| Crystal | Space group | Case | Method | Remark | Result |
|---|---|---|---|---|---|
| rhombohedral SiSb<sub>2</sub>Te<sub>4</sub> | R3m, No. 160 | R3m chemical order, 30% hetero-pairs | SCAN+rVV10 | doubtful: it includes the strain energy of another functional's geometry | formation energy from the elements 0.0 eV/atom |
| tetragonal Ba<sub>2</sub>SrSn<sub>2</sub>O<sub>7</sub> | I4/mmm, No. 139 | - | DFT (r2SCAN) | - | unit-cell edge length a 4.119 Å; unit cell dimension c 21.43 Å; volumetric mass density 6.500 g/cm^3; ⟨d<sub>NN</sub>⟩ 2.221 Å; shortest O nearest-neighbour distance 2.033 Å; largest O–ligand distance in the first coordination shell 2.072 Å |